Computed values

Calculations on InAlP2 (P-4m2) with Cd on 3.12% of the Al sites (3.4×10²⁰ cm⁻³) (ordered alloy, periodic array of neutral dopants, at the undoped r2SCAN lattice, site symmetry -42m) with r2SCAN (remark: not checked against measurements) yield a mean nearest-neighbor distance of Cd of 2.539 Å, a displacement of Cd from the lattice site of 0.00 Å and a mean nearest-neighbor distance of the replaced atom in the undoped host of 2.389 Å.

With r2SCAN, we obtain for InAlP2 (P-4m2) with Cd on 6.25% of the In sites (6.8×10²⁰ cm⁻³) (ordered alloy, periodic array of neutral dopants, at the undoped r2SCAN lattice, site symmetry -42m) (remark: not checked against measurements) a mean nearest-neighbor distance of Cd of 2.545 Å, a displacement of Cd from the lattice site of 0.00 Å and a mean nearest-neighbor distance of the replaced atom in the undoped host of 2.538 Å.